Computed values

compound, case, functional, remark, formation energy [eV per atom]
TaTeSe, 2D sheet, r2SCAN+rVV10, doubtful: it includes the strain energy of another functional's geometry, -0.57